{"compound": "amorphous InGaZnO_x (In/Ga/Zn molar ratio 2/1/3)", "system": "In atom (neighbours O at 2.08, 2.10, 2.14, 2.16 and 2.16 Å; nearest metal Zn at 2.93 Å; 5.45 Å from the defect) at an O vacancy (charge +1; the missing O was bonded to 2 In and 2 Zn; nearest metals In at 1.8 Å, Zn at 1.8 Å, Zn at 2.4 Å, In at 2.4 Å and Zn at 3.7 Å)", "method": "LAK on r2SCAN geometries", "remark": "a learned potential made the glass; it may ionize in a larger cell; this form is never the stable one in HSE06", "s-channel spin population in the atom's projector augmented-wave sphere [electrons]": 0.002, "l = 1 projected spin population in the atom's PAW augmentation sphere [electrons]": 0.002, "d-projected spin population within the atomic PAW sphere [electrons]": 0.001}
{"compound": "removal of AsH3 from gaseous NiCl2(AsH3) to leave NiCl2", "method": "r2SCAN-D4//ωB97X-D3(BJ)", "remark": "not checked against measurements", "D_0 [eV]": 0.67}
{"compound": "CH2NCH2 adsorbed on Si-terminated NiSi2(111)", "method": "r2SCAN+rVV10//rev-vdW-DF2", "remark": "the same calculation in rev-vdW-DF2 missed its lab check", "ΔEf (vs. CH4(g), NH3(g), H2(g)) [eV]": 2.41}
{"compound": "D03 Mg3La", "method": "RPBE + Boltzmann transport with electron-phonon scattering", "remark": "the same calculation in r2SCAN missed its lab check", "resistivity due to electron-phonon scattering at 295 K [μΩ cm]": 21.7, "carrier mean free path of the electrons at 295 K, as the ρλ product over the electron-phonon resistivity [nm]": 8.00}
{"compound": "Nb (columbium)", "space_group": "No. 229", "system": "substitutional Si solute on the Nb site at a coherent (112) twin boundary, laterally displaced from the ideal structure", "method": "RPBE on r2SCAN geometries", "remark": "not checked against measurements; the reference site may not be converged", "segregation energy at the site closest to the fault plane (negative = bound) [eV]": -0.145}
{"compound": "PdSrAs", "space_group": "No. 194", "system": "r2SCAN-relaxed structure", "method": "LAK + Boltzmann transport with a constant mean free path", "remark": "the same calculation in r2SCAN missed its lab check; so anisotropic that a polycrystal's value can lie far from the mean", "nH(295 K) from the magnitude of the mean Hall coefficient [×10²² cm⁻³]": 0.663, "Hall mobility at 295 K divided by the mean free path in nm [cm²/Vs]": 5.12}
{"compound": "clean MgO(100) surface", "system": "reaction Mg* + MoF6(g) → [1 Mo in Mg's place, with 4 F adsorbed]* + MgF2(g) at a top Mg atom (originally bonded to 5 O), 1.41 nm² slab cell", "method": "r2SCAN+rVV10", "remark": "not checked against measurements", "conversion energy ΔE_conv [eV]": -2.01}
{"compound": "the aqueous oxidation of the Si-Si bond of SiH2(OH)-SiH2SiH3 (a cluster model of silicon) by HO2⁻", "system": "3 further explicit waters, etchant at 1 mol/L, multistep oxidation", "method": "LC-ωPBE-D3(BJ)/SMD//B3LYP-D4", "remark": "this method missed its lab check", "ΔGRC relative to isolated reactants (T = 25 °C) [kJ/mol]": -4.7, "ΔG_TS1 relative to the sum of the isolated reactants (Si–O bond making, T = 25 °C) [kJ/mol]": 23.2, "Gibbs free energy of the intermediate (adduct) relative to the separated reactants at 25 °C [kJ/mol]": -0.5, "ΔG(TS2) vs. separated reactants (Si–O formation, Si–Si and O–O scission, H transfer, 25 °C) [kJ/mol]": 39.7, "ΔG of the product complex vs. separated reactants (25 °C) [kJ/mol]": -524.4}